Relaxed structures from a DFT study of interstitial C at the 90° Shockley partial in C (Fd-3m)

They can include metastable forms and reference structures, such as a clean host or a free molecule. Learned potentials proposed many of the starting structures, and made any amorphous part.

The defect in the dipole's cell (C577), relaxed in r2SCAN:
577
Lattice="12.3639 -12.4029 0.0097 13.8274 12.4029 -0.0127 0 0 10.0687" pbc="T T T"
C 12.924 -10.568 0.018
C 14.336 -10.036 0.018
C 14.277 -8.492 0.012
C 11.364 -7.99 0.007
C 15.701 -7.959 0.008
C 11.34 -6.438 0.006
C 15.689 -6.433 0.006
C 12.799 -5.924 0.008
C 12.818 -4.379 0.008
C 17.148 -4.406 0.002
C 14.284 -3.873 0.007
C 18.596 -3.919 0.003
C 9.896 -3.842 0.004
C 18.635 -2.389 0
C 22.827 -2.418 0.031
C 9.959 -2.288 0.008
C 14.351 -2.33 0.007
C 2.361 -1.814 0.018
C 11.476 -1.79 0.008
C 15.819 -1.833 0.006
C 15.957 -0.284 0.011
C 24.091 -0.286 0.02
C 2.197 -0.246 0.036
C 11.626 -0.244 0.019
C 17.459 0.199 0.017
C 22.646 0.195 0.036
C 0.709 0.265 0.023
C 4.98 0.318 0.048
C 13.11 0.26 0.009
C 17.673 1.746 0.022
C 13.251 1.806 0.008
C 4.833 1.894 0.007
C 8.997 1.93 0.018
C 14.741 2.314 0.007
C 10.43 2.377 0.007
C 19.264 3.825 -0.005
C 10.486 3.902 0.004
C 14.816 3.859 0.004
C 11.933 4.395 0.004
C 16.302 4.364 0.004
C 11.956 5.927 0.004
C 16.319 5.921 0.001
C 7.638 5.951 -0.007
C 9.079 6.442 0.008
C 13.401 6.44 0.002
C 17.789 6.442 -0.002
C 9.074 7.955 0.014
C 13.384 7.982 0.003
C 17.768 8.009 -0.004
C 10.502 8.466 0.016
C 14.822 8.505 0.001
C 14.758 10.052 0.003
C 11.857 10.544 0.01
C 8.774 0.448 0.174
C 7.272 0.459 0.843
C 20.523 0.241 0.975
C 6.945 1.945 1.139
C 7.662 -3.814 1.231
C 7.674 -2.232 1.203
C 9.262 -1.74 1.25
C 20.181 1.772 1.173
C 21.622 2.327 1.236
C 8.326 2.476 1.248
C 21.543 3.869 1.247
C 5.482 4.462 1.229
C 10.756 -10.581 1.271
C 12.178 -10.047 1.273
C 12.109 -8.502 1.269
C 16.425 -8.468 1.261
C 9.17 -7.995 1.262
C 13.544 -7.981 1.269
C 9.142 -6.435 1.26
C 13.524 -6.441 1.267
C 17.842 -6.434 1.252
C 6.181 -5.939 1.262
C 10.608 -5.917 1.266
C 14.967 -5.928 1.265
C 19.287 -5.947 1.259
C 10.621 -4.361 1.266
C 14.986 -4.399 1.265
C 19.29 -4.441 1.266
C 6.171 -4.348 1.255
C 12.103 -3.859 1.268
C 16.432 -3.908 1.263
C 20.714 -3.925 1.288
C 16.484 -2.386 1.263
C 20.698 -2.385 1.307
C 3.131 -2.321 1.276
C 12.169 -2.314 1.27
C 17.92 -1.932 1.268
C 22.09 -1.874 1.293
C 4.59 -1.761 1.283
C 13.656 -1.809 1.268
C 18.038 -0.413 1.287
C 13.782 -0.264 1.268
C 21.963 -0.305 1.29
C 4.437 -0.198 1.345
C 9.514 -0.19 1.312
C 15.264 0.238 1.264
C 2.893 0.294 1.308
C 10.97 0.282 1.285
C 24.762 0.251 1.271
C 11.1 1.831 1.27
C 15.437 1.783 1.266
C 2.713 1.856 1.271
C 12.564 2.329 1.267
C 16.971 2.277 1.268
C 4.101 2.405 1.26
C 17.033 3.834 1.263
C 12.636 3.871 1.263
C 8.346 3.962 1.256
C 18.535 4.333 1.259
C 9.785 4.427 1.26
C 14.103 4.379 1.261
C 9.8 5.939 1.262
C 14.126 5.925 1.26
C 18.536 5.921 1.257
C 11.238 6.44 1.263
C 15.587 6.441 1.258
C 11.226 7.965 1.266
C 15.567 7.994 1.259
C 12.651 8.493 1.263
C 17.022 8.527 1.257
C 12.594 10.036 1.263
C 14.006 10.568 1.262
C 13.865 12.141 1.266
C 19.389 -0.134 1.72
C 7.369 -0.158 2.317
C 6.205 2.472 2.435
C 12.929 -10.566 2.536
C 14.338 -10.033 2.537
C 9.922 -8.511 2.527
C 14.277 -8.494 2.53
C 11.368 -7.987 2.528
C 15.7 -7.969 2.525
C 6.924 -6.461 2.52
C 11.343 -6.437 2.526
C 15.684 -6.445 2.524
C 8.397 -5.919 2.517
C 12.799 -5.925 2.526
C 17.12 -5.943 2.517
C 12.817 -4.382 2.526
C 17.13 -4.438 2.523
C 8.397 -4.337 2.51
C 18.568 -3.975 2.527
C 14.279 -3.878 2.525
C 5.434 -3.819 2.52
C 9.892 -3.834 2.525
C 18.571 -2.501 2.545
C 22.822 -2.391 2.532
C 9.942 -2.277 2.531
C 14.344 -2.338 2.525
C 5.391 -2.22 2.514
C 2.354 -1.816 2.531
C 11.468 -1.786 2.534
C 15.803 -1.849 2.525
C 7.02 -1.698 2.45
C 15.917 -0.299 2.524
C 24.084 -0.277 2.523
C 2.193 -0.245 2.544
C 17.367 0.149 2.515
C 22.601 0.234 2.519
C 0.72 0.266 2.532
C 13.107 0.26 2.538
C 17.675 1.701 2.515
C 13.251 1.805 2.526
C 22.386 1.8 2.516
C 4.808 1.943 2.527
C 8.965 1.879 2.516
C 19.341 2.158 2.505
C 14.742 2.312 2.521
C 23.823 2.342 2.518
C 10.415 2.354 2.524
C 19.293 3.789 2.511
C 10.477 3.891 2.519
C 14.818 3.859 2.518
C 6.202 3.968 2.471
C 11.93 4.388 2.52
C 16.307 4.364 2.515
C 20.775 4.355 2.51
C 7.632 4.457 2.505
C 11.954 5.922 2.519
C 16.323 5.925 2.515
C 7.639 5.958 2.514
C 9.08 6.445 2.517
C 13.4 6.438 2.518
C 17.799 6.448 2.512
C 9.076 7.958 2.526
C 13.384 7.98 2.518
C 17.78 8.026 2.511
C 10.499 8.477 2.52
C 14.821 8.504 2.517
C 14.757 10.051 2.518
C 11.856 10.553 2.519
C 11.616 -0.243 2.55
C 8.821 0.318 2.554
C 19.95 -1.974 2.666
C 5.029 0.446 2.7
C 19.56 -0.521 3.08
C 6.519 0.454 3.377
C 18.093 -0.482 3.682
C 21.975 -0.318 3.748
C 6.849 1.934 3.671
C 10.756 -10.583 3.795
C 12.178 -10.05 3.796
C 12.109 -8.504 3.79
C 16.422 -8.465 3.789
C 9.165 -8.005 3.785
C 13.544 -7.982 3.79
C 9.139 -6.44 3.78
C 13.523 -6.443 3.787
C 17.843 -6.441 3.774
C 19.285 -5.953 3.785
C 6.181 -5.941 3.777
C 10.607 -5.92 3.784
C 14.965 -5.932 3.785
C 19.292 -4.455 3.792
C 6.17 -4.351 3.775
C 10.62 -4.364 3.783
C 14.983 -4.403 3.786
C 20.732 -3.973 3.807
C 12.103 -3.861 3.785
C 16.426 -3.915 3.785
C 7.658 -3.815 3.768
C 20.725 -2.48 3.837
C 16.469 -2.397 3.79
C 3.121 -2.33 3.782
C 12.172 -2.316 3.788
C 7.666 -2.23 3.751
C 17.891 -1.962 3.785
C 22.1 -1.898 3.78
C 4.558 -1.762 3.78
C 13.658 -1.81 3.786
C 9.223 -1.74 3.81
C 13.791 -0.264 3.791
C 4.287 -0.191 3.844
C 15.27 0.236 3.781
C 24.763 0.25 3.781
C 2.842 0.287 3.813
C 10.92 0.288 3.821
C 20.153 1.709 3.81
C 11.09 1.831 3.788
C 15.44 1.782 3.775
C 2.707 1.859 3.79
C 12.561 2.327 3.782
C 16.975 2.276 3.762
C 21.603 2.298 3.783
C 4.099 2.419 3.788
C 8.29 2.395 3.758
C 17.033 3.833 3.766
C 8.329 3.925 3.764
C 12.635 3.87 3.778
C 21.532 3.853 3.774
C 18.535 4.331 3.763
C 9.776 4.408 3.773
C 14.102 4.378 3.776
C 5.484 4.454 3.752
C 9.795 5.927 3.774
C 14.126 5.924 3.775
C 18.536 5.92 3.764
C 11.236 6.434 3.774
C 15.586 6.44 3.772
C 11.226 7.961 3.773
C 15.566 7.992 3.773
C 12.652 8.491 3.775
C 17.017 8.523 3.77
C 12.597 10.035 3.775
C 14.01 10.568 3.777
C 13.872 12.14 3.778
C 9.368 -0.194 3.859
C 20.517 0.163 3.959
C 6.428 -0.177 4.831
C 9.911 -8.524 5.048
C 14.277 -8.493 5.05
C 11.362 -7.993 5.049
C 15.7 -7.961 5.045
C 6.919 -6.464 5.039
C 11.339 -6.44 5.045
C 15.687 -6.436 5.044
C 8.393 -5.927 5.035
C 12.797 -5.925 5.046
C 17.128 -5.931 5.037
C 12.817 -4.38 5.046
C 17.145 -4.414 5.043
C 8.4 -4.349 5.026
C 14.282 -3.874 5.045
C 5.401 -3.848 5.034
C 9.896 -3.843 5.04
C 22.836 -2.426 5.033
C 5.342 -2.292 5.027
C 9.958 -2.288 5.044
C 14.348 -2.331 5.047
C 11.475 -1.79 5.045
C 15.816 -1.837 5.042
C 6.796 -1.724 4.962
C 15.975 -0.291 5.018
C 24.091 -0.289 5.031
C 17.508 0.183 4.987
C 22.644 0.186 5.003
C 13.111 0.26 5.045
C 17.686 1.735 4.998
C 13.252 1.806 5.04
C 22.371 1.759 5.043
C 4.833 1.893 5.043
C 19.257 2.232 5.019
C 14.742 2.313 5.033
C 23.809 2.328 5.045
C 10.43 2.377 5.04
C 6.207 2.45 4.968
C 19.265 3.814 5.02
C 10.486 3.901 5.036
C 14.816 3.858 5.032
C 6.197 3.956 5.001
C 20.756 4.349 5.027
C 7.631 4.443 5.022
C 11.934 4.395 5.035
C 16.302 4.364 5.026
C 7.639 5.945 5.029
C 11.957 5.925 5.034
C 16.319 5.921 5.028
C 9.085 6.426 5.036
C 13.402 6.44 5.034
C 17.789 6.442 5.025
C 9.084 7.926 5.043
C 13.385 7.981 5.034
C 17.768 8.009 5.026
C 10.508 8.456 5.028
C 14.823 8.505 5.034
C 14.759 10.052 5.037
C 11.862 10.54 5.03
C 12.924 -10.569 5.059
C 14.335 -10.037 5.057
C 18.593 -3.933 5.051
C 18.628 -2.41 5.058
C 20.081 -1.957 5.109
C 2.361 -1.814 5.054
C 2.196 -0.247 5.077
C 11.626 -0.244 5.056
C 0.709 0.264 5.065
C 4.98 0.317 5.083
C 8.997 1.93 5.052
C 8.774 0.447 5.209
C 20.415 -0.466 5.333
C 7.273 0.458 5.877
C 21.895 -0.464 6.132
C 7.673 -2.233 6.237
C 6.946 1.944 6.173
C 10.737 -10.594 6.315
C 12.169 -10.055 6.315
C 12.104 -8.508 6.308
C 16.425 -8.469 6.297
C 9.142 -8.032 6.302
C 13.542 -7.982 6.307
C 9.126 -6.453 6.298
C 13.524 -6.44 6.304
C 17.842 -6.438 6.289
C 19.284 -5.956 6.298
C 6.177 -5.938 6.295
C 10.6 -5.928 6.302
C 14.971 -5.923 6.302
C 19.294 -4.456 6.306
C 10.616 -4.367 6.302
C 14.993 -4.389 6.302
C 6.169 -4.347 6.29
C 20.734 -3.993 6.318
C 12.101 -3.861 6.304
C 16.446 -3.889 6.301
C 7.661 -3.814 6.266
C 20.741 -2.514 6.33
C 16.507 -2.351 6.301
C 3.13 -2.322 6.31
C 12.169 -2.314 6.307
C 22.128 -1.958 6.287
C 17.96 -1.869 6.302
C 4.589 -1.761 6.318
C 13.66 -1.807 6.304
C 9.262 -1.74 6.285
C 13.796 -0.262 6.3
C 18.1 -0.317 6.275
C 9.514 -0.19 6.347
C 15.294 0.244 6.288
C 19.573 0.158 6.329
C 24.718 0.24 6.308
C 2.892 0.292 6.344
C 10.971 0.283 6.32
C 19.892 1.708 6.303
C 11.101 1.832 6.304
C 15.441 1.788 6.286
C 2.713 1.855 6.307
C 21.519 2.208 6.293
C 12.566 2.33 6.3
C 16.959 2.286 6.275
C 4.101 2.404 6.296
C 8.326 2.475 6.282
C 17.023 3.842 6.28
C 21.487 3.812 6.287
C 12.637 3.872 6.296
C 8.347 3.958 6.29
C 9.787 4.421 6.294
C 14.103 4.379 6.293
C 18.519 4.353 6.28
C 5.481 4.459 6.266
C 9.804 5.927 6.295
C 14.126 5.924 6.293
C 18.529 5.929 6.281
C 11.24 6.435 6.294
C 15.586 6.44 6.29
C 11.23 7.959 6.293
C 15.566 7.994 6.292
C 12.652 8.49 6.294
C 17.021 8.527 6.29
C 12.594 10.031 6.293
C 14.003 10.565 6.296
C 13.846 12.135 6.306
C 4.436 -0.199 6.381
C 7.37 -0.158 7.352
C 8.393 -4.341 7.543
C 5.39 -2.22 7.549
C 7.019 -1.698 7.485
C 19.997 -0.476 7.542
C 17.434 0.224 7.546
C 22.291 1.722 7.548
C 17.637 1.769 7.546
C 19.185 2.279 7.54
C 6.205 2.47 7.47
C 19.24 3.835 7.542
C 6.202 3.966 7.506
C 20.741 4.342 7.543
C 16.301 4.366 7.548
C 7.632 4.453 7.541
C 16.32 5.926 7.548
C 7.64 5.951 7.55
C 17.794 6.452 7.545
C 17.778 8.027 7.545
C 12.925 -10.569 7.57
C 14.337 -10.035 7.571
C 9.893 -8.542 7.56
C 14.277 -8.493 7.564
C 11.354 -8.002 7.562
C 15.702 -7.965 7.56
C 6.914 -6.466 7.553
C 11.334 -6.446 7.56
C 15.689 -6.437 7.558
C 8.387 -5.927 7.551
C 12.797 -5.927 7.561
C 17.128 -5.931 7.552
C 12.818 -4.38 7.561
C 17.145 -4.412 7.557
C 14.287 -3.869 7.56
C 18.585 -3.935 7.561
C 5.432 -3.818 7.554
C 9.889 -3.837 7.56
C 18.622 -2.422 7.561
C 22.839 -2.422 7.564
C 9.941 -2.278 7.566
C 14.356 -2.326 7.56
C 20.053 -1.96 7.567
C 2.351 -1.818 7.566
C 11.469 -1.786 7.568
C 15.827 -1.822 7.557
C 15.959 -0.274 7.553
C 24.01 -0.31 7.559
C 2.188 -0.247 7.578
C 11.62 -0.243 7.583
C 22.401 0.161 7.553
C 0.706 0.263 7.567
C 8.821 0.318 7.588
C 13.116 0.262 7.57
C 13.255 1.807 7.56
C 4.808 1.942 7.561
C 8.966 1.879 7.551
C 14.746 2.314 7.554
C 23.778 2.301 7.551
C 10.416 2.354 7.559
C 10.479 3.89 7.555
C 14.817 3.86 7.552
C 11.931 4.389 7.555
C 11.954 5.923 7.555
C 9.086 6.426 7.555
C 13.4 6.438 7.553
C 9.087 7.922 7.559
C 13.383 7.979 7.553
C 10.507 8.456 7.555
C 14.82 8.503 7.552
C 14.753 10.049 7.553
C 11.853 10.538 7.553
C 5.029 0.445 7.734
C 6.52 0.454 8.411
C 19.568 0.172 8.745
C 6.849 1.933 8.705
C 10.74 -10.593 8.818
C 12.171 -10.056 8.822
C 12.105 -8.507 8.82
C 16.423 -8.463 8.822
C 9.143 -8.03 8.813
C 13.543 -7.982 8.821
C 9.127 -6.452 8.81
C 13.525 -6.439 8.819
C 17.844 -6.438 8.806
C 6.177 -5.938 8.811
C 10.601 -5.928 8.815
C 14.972 -5.923 8.817
C 19.284 -5.949 8.815
C 10.618 -4.367 8.816
C 14.994 -4.387 8.817
C 19.293 -4.447 8.818
C 6.169 -4.35 8.809
C 20.731 -3.982 8.82
C 12.103 -3.861 8.818
C 16.447 -3.886 8.814
C 7.657 -3.814 8.801
C 20.741 -2.503 8.819
C 3.12 -2.331 8.817
C 12.173 -2.315 8.82
C 16.508 -2.348 8.815
C 7.665 -2.229 8.785
C 22.128 -1.954 8.839
C 17.961 -1.862 8.815
C 4.558 -1.762 8.814
C 13.663 -1.807 8.818
C 9.223 -1.74 8.844
C 13.799 -0.261 8.822
C 18.093 -0.311 8.817
C 15.285 0.246 8.818
C 24.721 0.241 8.812
C 2.841 0.287 8.844
C 19.89 1.719 8.774
C 11.092 1.832 8.823
C 15.439 1.791 8.819
C 2.708 1.859 8.823
C 21.521 2.214 8.797
C 12.564 2.328 8.817
C 16.956 2.293 8.819
C 4.1 2.42 8.821
C 8.291 2.395 8.793
C 17.022 3.846 8.813
C 21.489 3.816 8.801
C 8.329 3.924 8.8
C 12.636 3.871 8.814
C 9.776 4.408 8.812
C 14.103 4.378 8.812
C 18.518 4.358 8.807
C 5.484 4.456 8.785
C 9.795 5.927 8.815
C 14.126 5.923 8.811
C 18.528 5.931 8.805
C 11.236 6.434 8.815
C 15.585 6.439 8.809
C 11.225 7.961 8.817
C 15.565 7.991 8.809
C 12.65 8.491 8.814
C 17.016 8.522 8.806
C 12.592 10.033 8.815
C 14.004 10.566 8.813
C 13.854 12.135 8.808
C 4.287 -0.192 8.876
C 9.368 -0.194 8.893
C 10.922 0.289 8.854
C 21.898 -0.456 8.968
C 20.44 -0.431 9.72
C 6.428 -0.177 9.865
C 20.079 -1.915 10.045
C 6.796 -1.724 9.996
C 6.207 2.452 10.002
C 6.198 3.958 10.034
C 9.914 -8.52 10.072
C 6.92 -6.46 10.068
C 8.395 -5.924 10.066
C 17.13 -5.926 10.066
C 8.4 -4.348 10.058
C 5.402 -3.848 10.069
C 5.343 -2.292 10.062
C 22.379 1.77 10.053
C 19.26 2.256 10.056
C 23.814 2.332 10.055
C 7.631 4.447 10.055
C 20.759 4.358 10.059
